DFT results

crystal; case; theory; remark; density of states within about 0.4 eV of the Fermi level [states/eV per atom]
L10 PdMn; +5.4% shear strain between [100] and [001]; GGA-PBEsol; doubtful: the run may have ended in a false, metastable or unconverged electronic or spin state; 0.484